With transition-state theory on r2SCAN+rVV10, we obtain for H2 adsorbed on β-Si3N4(0001) with 6.0 OH and 6.0 NH per nm², carrying the product of Mo(CO)6 → Mo(CO)5* + CO (simulation cell cross-section 1.50 nm²) (remark: not checked against measurements; the slab has a lower form) a base-10 logarithm of the rate constant for desorption of the intact molecule in s⁻¹ at 350 °C of 13.1 and a base-10 logarithm of the rate constant for desorption of the intact molecule in s⁻¹ at 450 °C of 13.1.

With r2SCAN+rVV10, we obtain for an As_i center in t-Te a Q_Bader(As), q = +3 of 0.17 e, a Q_Bader(As), q = +1 of 0.03 e, a Q_Bader(As), q = 0 of -0.01 e and a Q_Bader(As), q = -1 of -0.04 e.